We ran DFT (r2SCAN) on silver diffusion along the Σ5 (210)[001] symmetric tilt grain boundary in fcc iridium (remark: this method missed its lab check) and found that its segregation energy from its most stable site in bulk Ir (negative if bound) is -1.03 eV.